Calculated properties

| formula | space group | system | functional | remark | heat of formation [eV per atom] | measured |
|---|---|---|---|---|---|---|
| magnesium germanium nitride (MgGeN₂) | P3m1, trigonal | - | r²SCAN | - | -0.50 | - |
| tantalum pentoxide (Ta₂O₅) | C2/m, monoclinic | C2 before optimization | GGA-PBE | doubtful: it includes the strain energy of another functional's geometry | -2.85 | Ta2O5 (phase not stated): formation enthalpy = -2050 kJ/mol (298 K) |
| tungsten mononitride (WN) | I4/mmm, tetragonal | - | GGA-PBE | doubtful: it includes the strain energy of another functional's geometry | -0.07 | WN (δ, WC-type, P-6m2): formation enthalpy = -24.5 kJ/mol (298 K) |
| antimony trioxide (Sb₂O₃) | P4̄2₁c, tetragonal | - | MACE-MPA-0 (machine-learned potential) | - | -1.46 | Sb4O6 (phase not stated): formation enthalpy = -1441 kJ/mol (298.15 K) |
| Ti₃Zn₅ | P4/mmm, tetragonal | - | r²SCAN+rVV10 | doubtful: it includes the strain energy of another functional's geometry | -0.24 | - |
| In₆AlN₇ | C2/m, monoclinic | - | SevenNet-0 (machine-learned potential) | - | 0.10 | - |
| ordered Mg₀.₂₅Zn₀.₇₅O | Amm2, orthorhombic | - | MACE-MPA-0 (machine-learned potential) | - | -1.87 | - |
| AgCuSnBi | P3m1, trigonal | - | GGA-PBE | - | 0.05 | - |
| Al₂ScIn₃N₆ | C2, monoclinic | - | PET-MAD-S 1.6 (machine-learned potential) | - | -0.69 | - |
| rock-salt zinc sulfide | Fm3̄m, cubic | - | MACE-MPA-0 (machine-learned potential) | - | -0.51 | ZnS (sphalerite, F-43m): formation enthalpy = -206 kJ/mol, or -1.068 eV/atom (298 K) |
| CdTiN₂ | R3̄m, rhombohedral | - | GGA-PBE | doubtful: it includes the strain energy of another functional's geometry | -0.48 | - |
| NiCuAl2 | P-6m2 | - | RPBE | doubtful: it includes the strain energy of another functional's geometry | -0.29 | - |
| AgAlSeS | I212121 | - | GGA-PBEsol | - | -0.66 | - |
| Mg2GaVP4 | I-4 | - | GGA-PBEsol | - | -0.28 | - |
| Pb₂NiMoO₆ | I4/m, tetragonal | - | PBE+U | - | -1.67 | - |
| Ba₃Hf₃Al₂N₂ | P4̄m2, tetragonal | - | GGA-PBEsol | doubtful: it includes the strain energy of another functional's geometry | -0.22 | - |